DFT results

YNbO₂(SeO₃)₂ [Cmce] by r2SCAN shifted to the HSE06 gap => refractive index n along [100] at λ = 589 nm 2.19, n (E ∥ b, λ = 589 nm) 2.03, real part of the refractive index for E ∥ c at 589 nm 1.95